Calculated properties

[DFT (r2SCAN)] Pb2Cd4Se3Te3 [Cm]: electron effective mass = 0.39 mₑ
[DFT-PBEsol] wurtzite beryllium monoxide [No. 186], -1.2% [1-100] uniaxial strain: electron effective mass = 0.59 mₑ
[OFR2] SnMg2Si2O8 [No. 12]: electron effective mass = 0.39 mₑ
[HSE06+D3] WSSe [No. 156], -0.75% biaxial strain parallel to (0001): electron effective mass = 0.38 mₑ
[PBEsol+D3] C18H16S2 [P21/c]: electron effective mass = 2.69 mₑ
[hybrid DFT (HSE06)] LuAgS2 [I41md]: electron effective mass = 0.27 mₑ
[rVV10] C5H5BrClN [Pca21], at 0.5 GPa: electron effective mass = 3.11 mₑ
[DFT-PBEsol] HfSrN2O8 [No. 147] (remark: doubtful): electron effective mass = 3.69 mₑ
[DFT-PBEsol] TeSe3O [No. 1], +1.5% biaxial strain parallel to (001) (remark: doubtful): electron effective mass = 0.82 mₑ
[hybrid DFT (HSE06)] HgCdBeSe3 [No. 156], +0.5% biaxial strain parallel to (0001): electron effective mass = 0.11 mₑ
[r2SCAN+D3(BJ)] Au2CaGeS2Se2 [No. 5], +2.4% biaxial strain parallel to (100): electron effective mass = 0.32 mₑ
[DFT (r2SCAN)] AlCdPTe [No. 160]: electron effective mass = 0.15 mₑ
[DFT-PBEsol] AlZn2SbO6 [R3]: electron effective mass = 0.25 mₑ
[DFT (r2SCAN)] Sc2GeO4 [Fd-3m]: electron effective mass = 1.02 mₑ
[HSE06+D3] α-perfluoromethane, at 1 gigapascals: electron effective mass = 0.65 mₑ
[r2SCAN+D3(BJ)] β-tellurium(IV) oxide, -4.5% biaxial strain parallel to (001): electron effective mass = 0.50 mₑ
[rVV10] In2PbCl2Br2 [C2/m], -1.2% biaxial strain in the (001) plane: electron effective mass = 0.52 mₑ
[DFT-PBEsol] Mg4SSe2Te [No. 39]: electron effective mass = 0.22 mₑ
[DFT (r2SCAN)] CuCs3Ge4 [No. 59]: electron effective mass = 0.63 mₑ
[DFT (LDA)] ordered Ge1.5Si1.5N4 [No. 146], +1.5% [0001] uniaxial strain: electron effective mass = 0.42 mₑ
[vdW-DF] chlorine azide [No. 36], at 4 gigapascals: electron effective mass = 1.32 mₑ
[OFR2] C4H8N2O4 [No. 12] (remark: doubtful): electron effective mass = 1.84 mₑ
[DFT (r2SCAN)] tricalcium divanadate [No. 12], -1.5% [010] uniaxial strain: electron effective mass = 2.08 mₑ
[DFT (r2SCAN)] epsilon-bismuth sesquioxide [No. 56]: electron effective mass = 0.60 mₑ